Si(100)-(2×1), with one NH2 and one H on each dimer, and every NH2 on the same side of the row versus amorphous HfO2 with 6.7 OH per nm², initial uptake of MoO2Cl2 with no inhibitor, 10 Pa precursor partial pressure by transition-state theory on optB88-vdW//r2SCAN+rVV10 (no better than guessing on published processes) (remark: r2SCAN+rVV10 missed its lab check on sticking probabilities; first steps on ideal surfaces, not a film's selectivity; one patch of a glass that a learned potential made; this approach missed its lab check on selectivity) => log10[r(nitrided Si)/r(HfO2)] at 250 °C -0.7, log10[r(nitrided Si)/r(HfO2)] at 400 °C -1.2, log10[r(nitrided Si)/r(HfO2)] at 550 °C -1.8